DFT results

| crystal | system | functional | isotropic ¹³C hyperfine coupling a [MHz] | axial ¹³C hyperfine coupling b (A∥ = a + 2b) [MHz] | net spin on the atom (in its Voronoi cell) [electrons] |
|---|---|---|---|---|---|
| diamond (C) | B_C-Si_C, charge 0, spin 1/2, about C3v symmetry, nucleus: C with 3 C at 1.53 to 1.55 Å and 1 B at 1.54 Å, 1.54 Å from the atom with the most spin, mean of 3 alike | DD-PBE0 on HSE06 geometries | 0.66 | 5.38 | 0.036 |